Simulation summary

Formula	System	Method	Remark	Energy of segregation from the seventh to the first (top) atomic layer, negative when favourable [eV]	Segregation energy from the seventh atomic layer to the third atomic layer (a fourfold site) (negative if favourable) [eV]	Segregation energy from the seventh atomic layer to the third atomic layer (a threefold site next to one anion) (negative if favourable) [eV]	Segregation energy from the seventh atomic layer to the fifth atomic layer, negative if favourable [eV]
adsorbate-free GaAs(001)-β2(2×4)	neutral Bi atom on As's site, cell cross-section 2.55 nm² parallel to the surface	RPBE//r²SCAN+rVV10	r2SCAN+rVV10 missed its lab check	-1.08	-0.40	-1.00	-0.19